DFT results

* Lu3GaSiGe3O14 [C2/m]: SevenNet-0 (machine-learned potential) (remark: doubtful: the cell and its end members may not have kept one structure) Lu4SiGe3O14–Ga4SiGe3O14 mixing energy (R-3m endmembers as reference) -13.21 meV per atom